With DFT-r2SCAN, we obtain for orthorhombic Y6SiS4 (Cmcm, orthorhombic) a minimum Y–S interatomic distance of 2.70 Å and a minimum Y–Si interatomic distance of 2.87 Å. Calculations on trigonal TlCrSeO6 (P312, trigonal) with DFT-r2SCAN yield a minimum Se–O interatomic distance of 1.82 Å, a minimum Cr–O interatomic distance of 1.94 Å and a minimum Tl–O interatomic distance of 2.29 Å. With DFT-r2SCAN, we obtain for orthorhombic MnCoB2 (Amm2, orthorhombic) a NN B–B separation of 1.76 Å, a minimum Mn–B interatomic distance of 2.15 Å and a minimum Co–B interatomic distance of 2.17 Å. Calculations on tetragonal Cu2GaSnTe4 (I-42m, tetragonal) with r2SCAN+rVV10 yield a minimum Cu–Te interatomic distance of 2.57 Å, a minimum Ga–Te interatomic distance of 2.63 Å and a minimum Sn–Te interatomic distance of 2.93 Å. Calculations on La2Rh3 (Cmce) with DFT-r2SCAN yield a NN Rh–Rh separation of 2.63 Å and a minimum La–Rh interatomic distance of 2.93 Å. Calculations on rhombohedral RbNa2SbCl6 (R3, rhombohedral) with r2SCAN+rVV10 yield a minimum Sb–Cl interatomic distance of 2.60 Å, a minimum Na–Cl interatomic distance of 2.70 Å and a minimum Rb–Cl interatomic distance of 3.17 Å. Calculations on rhombohedral AuInGa2 (R3m, rhombohedral) with DFT-r2SCAN yield a minimum Au–Ga interatomic distance of 2.67 Å and a minimum Au–In interatomic distance of 2.84 Å. With DFT-r2SCAN, we obtain for rhombohedral Ac2IrHg (R-3m, rhombohedral) a minimum Ac–Ir interatomic distance of 2.99 Å and a minimum Ac–Hg interatomic distance of 3.49 Å.